1. C$_{2}$H$_{6}$N$_{3}$O$_{4}$PS (space group Cc): HSE06 calculated least direct gap 4.94 eV, calculated band gap with spin-orbit coupling 4.92 eV
2. Ca2Au2Ga3 (space group C2/m): r2SCAN colour CIELAB (L*) 83, colour CIELAB (a*) 3, colour CIELAB (b*) -1, colour CIELAB (C*) 3